Simulation summary

According to DFT-LDA, monoclinic N5TiZr5 (space group C2/m, monoclinic) (remark: doubtful: it includes the strain energy of another functional's geometry) has a formation energy of -2.19 eV/atom.
At the PET-OMat-S (machine-learned potential) level, TiIr4Ge3 (space group I4/mmm) shows a formation energy of -0.23 eV/atom.
According to r2SCAN meta-GGA, tetragonal Ge2MnSeTe2 (space group I4/mmm, tetragonal) (remark: not the ground state) has a formation energy of -0.23 eV/atom.
At the r2SCAN meta-GGA level, V3GeN2 (space group P63/mmc) (remark: doubtful: a missing or small moment may come from starting with too little spin, or none) shows a formation energy of -0.90 eV/atom.
According to MACE-MPA-0 (machine-learned potential), trigonal CaO6PbTe (space group P312, trigonal) has a formation energy of -1.67 eV/atom.
According to GGA-PBEsol, rhombohedral GeMnO3 (space group R32, rhombohedral) (remark: not the ground state) has a formation energy of -1.49 eV/atom.
At the MACE-MPA-0 (machine-learned potential) level, orthorhombic CrCuPd2 (space group Fmmm, orthorhombic) shows a formation energy of -0.06 eV/atom.
At the HSE06 hybrid DFT level, orthorhombic ordered Cs0.5Rb1.5PBr5 (space group Pmm2, orthorhombic) shows a formation energy of -1.17 eV/atom.
At the GGA-PBEsol level, BaMg2Ag4 (space group I4/mmm) shows a formation energy of -0.22 eV/atom.
At the r2SCAN meta-GGA level, monoclinic B3Ga2N5 (space group Cm, monoclinic) shows a formation energy of -0.80 eV/atom.
According to r2SCAN meta-GGA, tetragonal CaMgSi7Sr (space group P-4m2, tetragonal) has a formation energy of -0.08 eV/atom.
At the PET-OMat-S (machine-learned potential) level, RuPt2Ni2Si5 (space group P4mm) shows a formation energy of -0.29 eV/atom.